DFT results

When pyrite-type SiN2 (-2.4% biaxial strain in the (001) plane) is calculated with mBJ, the mean electron mass is 0.66 m_e. We ran hybrid DFT (HSE06) on AuCuBr6 [R-3] (-1% biaxial strain in the (0001) plane) and found that its theoretical smallest direct gap is 0.393 eV. We ran PBEsol+SOC on TaV5Rh2 [P-4m2] (-2% biaxial strain in the (001) plane) (remark: doubtful: the average over energy may be far from the value at the Fermi level itself, and can even change the other way) and found that its density of states within about 0.2 eV of the Fermi level is 0.846 states/eV per atom. We ran GFN1-xTB (tight binding) on NbMoSe4 [R3m] (at 1.5 GPa) and found that its volume is 18.2 Å³/atom. We ran PBE0@PBE on RbKBrI [P4/mmm] (-1.6% biaxial strain in the (110) plane) and found that its theoretical band gap is 5.95 eV. When Ti3Pt4Bi4 [I-42m] is calculated with DFT (PBEsol) (remark: without LO-TO splitting), the top optical phonon is 250 cm-1. We ran HSE06@PBE on KNaTa2O6 [Amm2] (+3% biaxial strain in the (100) plane, other dimensions held) and found that its theoretical band gap is 4.28 eV. When Nb2Ga3 [P-1] is calculated with DFT (r2SCAN), the energy of formation is -0.29 eV/atom.